Task: estimate the GGA-PBEsol result for TiNbFe4Sn2 (P4/mmm).
Answer: maximum magnetic moment on an individual atom 0.79 Bohr magnetons, J_s 0.00 T, magnitude of the spin polarization at the Fermi level 0.00 % and ferromagnetic stabilization energy relative to the lowest competing magnetic order -20 meV per magnetic atom

Q: What does r²SCAN give for calcium sulfate (P213)?
A: The magnetic moment per atom is 0.00 μB per atom.

Task: estimate the r2SCAN+rVV10 result for Mn2Sn (Fm-3m).
Answer: heat of formation 0.08 eV/atom

Q: What does r²SCAN give for TaIr12In3B2 (P-4m2)?
A: The density ρ is 18.20 g/cm3, the E_hull (compound itself excluded from the hull) is 6 meV/atom, the cohesive energy is 6.60 eV/atom and the electronic DOS g(E_F) is 0.39 per eV per atom.

Task: estimate the r²SCAN result for FeAuSi2 (P4/mmm).
Answer: average volume per atom 14.2 Å3/atom

Task: estimate the r²SCAN result for Ru4B (P-6m2).
Answer: average volume per atom 12.2 Å3/atom

Task: estimate the r²SCAN result for Ge3Si (R-3m).
Answer: average volume per atom 21.6 Å3/atom

Q: What does r²SCAN give for MnAl4C4 (P63/mmc)?
A: The magnetic moment per atom is 0.00 μB per atom.

Q: What does HSE give for AlVO3 (R32)?
A: The computed bandgap is 2.54 eV.

Q: What does r²SCAN give for V3MnFe2 (P4/mmm)?
A: The magnetic moment per atom is 0.31 μB per atom.

Task: estimate the r²SCAN result for CsFeMoO5 (P212121).
Answer: maximum magnetic moment on an individual atom 3.47 Bohr magnetons, J_s 0.00 T and ferromagnetic stabilization energy relative to the lowest competing magnetic order -350 meV per magnetic atom

Task: estimate the r²SCAN result for YAl3O6 (Pc).
Answer: computed bandgap 5.52 eV

Task: estimate the r²SCAN result for TiAg5Hg (P21/m).
Answer: heat of formation 0.03 eV/atom

Q: What does r2SCAN+rVV10 give for InAlNbSe5 (C2)?
A: The heat of formation is -0.87 eV/atom.

Task: estimate the r²SCAN result for Hf3O4 (I-4m2).
Answer: average volume per atom 11.9 Å3/atom

Task: estimate the r²SCAN result for HfZn(100) (Pm-3m).
Answer: surface energy 2.10 J/m2

Q: What does r2SCAN+U+rVV10 give for Cu3FeGa2Rh2O9 (P-6m2)?
A: The shear modulus is 51 GPa and the modulus of elasticity is 141 GPa.

Task: estimate the r2SCAN+DMFT at 600 K with a fixed double counting, paramagnetic result for Fe4Al2GeSi (P4/mmm) (double counting: fixed, bands: r2scan, kelvin: 600).
Answer: paramagnetic DMFT band gap 0.0 eV, DMFT mass renormalization 1.36, DMFT-calculated electronic heat capacity coefficient per f.u. 21.5 mJ/(mol K²), DMFT long-time local moment along one axis in the paramagnetic state, maximum over sites 0.18 Bohr magnetons and largest instantaneous local magnetic moment along one axis from DMFT 1.56 Bohr magnetons

Q: What does HSE give for BaCuSeS (Cmce)?
A: The computed minimum direct energy gap is 1.64 eV and the bandgap calculated with spin–orbit coupling (SOC) is 1.64 eV.

Q: What does r2SCAN+rVV10 give for CaY2S4 (Cmmm)?
A: The average volume per atom is 24.2 Å3/atom.

Task: estimate the r²SCAN result for the (10-12) surface of Re2TcO6 (P-31m).
Answer: surface energy 1.84 J/m2

Q: What does r²SCAN give for Ta3Ni9Al4 (Pm-3m)?
A: The bulk modulus B_0 is 196 GPa.

Task: estimate the r2SCAN+rVV10 result for Cs8CrAs14O4(10-1) (C2) (treated as non-magnetic) (remark: perhaps lowered by a distortion).
Answer: surface energy 0.22 J/m2

Task: estimate the HSEsol result for BaSrHfTiO6 (F-43m).
Answer: heat of formation -3.45 eV/atom